Calculated properties

Compound  Space group  Case  Theory  Remark  Hole mass (harmonic mean over directions) [m_e]
Ag1 Bi1 Cl4  C2/m, no. 12  -  PBE+D3(BJ)  doubtful  1.961
tetragonal PbTiO3  P4mm  +1.5% uniaxial strain along [001]  GLLB-SC  -  0.643
Mo1 Se8 W3  Pmm2, no. 25  at 1.5 GPa  PBE+D3(BJ)  -  0.821
Al5 As5 Ga1 P1  Cm, no. 8  on the lattice of InAl5PAs5  r2SCAN meta-GGA  -  0.244
As4 Ga5 P1  I-4m2, no. 119  -  GGA-PBEsol  -  0.066
antifluorite Li2S  Fm-3m  -  GGA-PBE  -  0.732
Lu1 S4 V1  I4_1/amd, no. 141  -1% uniaxial strain along [110]  RPBE  -  1.188
Ruddlesden-Popper Sr2ZrO4  I4/mmm  -2.4% uniaxial strain along [001]  GLLB-SC  doubtful  1.812